Simulation summary

| formula | symmetry | system | functional | result |
|---|---|---|---|---|
| double perovskite Ca2MgIrO6 | - | Ir-193 Mossbauer data | r²SCAN | quadrupole splitting (Ir) -0.29 mm/s |
| Cu3Au2 | C2/m, no. 12 | Au-197 Mossbauer data | r²SCAN | quadrupole splitting (Au) -0.36 mm/s; field gradient Vzz (Au) -3.28 ×10²¹ V/m²; field gradient's asymmetry (Au) 0.37 |
| IrAu5Zn6 | C2/m, no. 12 | - | r²SCAN | field gradient Vzz (Ir) 4.85 ×10²¹ V/m²; field gradient's asymmetry (Ir) 0.42; quadrupole coupling size (Ir) 95.6 MHz; highest NQR line (Ir) 49.2 MHz |
| BiOBr/Bi2Se3 vdW heterojunction | - | - | HSE06 with a spin-orbit shift | theoretical lower sheet's gap 0.792 eV; theoretical upper sheet's gap 3.008 eV |
| yttrium fluoroselenide | P2_1/m, no. 11 | oxygen-on-fluorine substitution, 2e (0.55, 0.25, 0.04), under optimal growth conditions for forming this defect | r2SCAN with HSE06 band edges | formation energy with Fermi level in mid gap 0.04 eV |
| Sr4AsS2 | Cmcm, no. 63 | - | r2SCAN+rVV10 | theoretical band gap 0.4 eV |
| SrAu2Bi4 | Cmmm, no. 65 | - | r2SCAN+rVV10 | field gradient Vzz (Au) -14.4 ×10²¹ V/m²; field gradient's asymmetry (Au) 0.02 |
| La2CoGaC | P4/mmm, no. 123 | - | r2SCAN+SOC | magnetic anisotropy constant 0.59 MJ/m³; magnetic anisotropy energy 0.40 meV per magnetic atom |
| open-framework silicon (Si24) | - | substitutional aluminum, 8f position, fractional coordinates 0, 0.43, 0.16, synthesis conditions most favouring the defect | r2SCAN with HSE06 band edges | formation energy with Fermi level at valence band top (charge 0) 1.21 eV; formation energy with Fermi level at valence band top (charge -1) 1.24 eV |
| LaFeO2(O2) | P-1 | - | r2SCAN+SOC | magnetic anisotropy constant 0.65 MJ/m³; magnetic anisotropy energy 0.32 meV per magnetic atom |
| MoCoPt6 | C2/m, no. 12 | - | r2SCAN+SOC | orbital moments (spins along [−0.77 0 1], Mo) -0.018 μB; orbital moments (spins along [−0.77 0 1], Co) 0.070 μB; orbital moments (spins along b, Mo) -0.016 μB; orbital moments (spins along b, Co) 0.049 μB |
| Sc4Cu2AuZn | R-3m, no. 166 | - | r²SCAN | field gradient Vzz (Au) 0.52 ×10²¹ V/m²; field gradient's asymmetry (Au) 0.00 |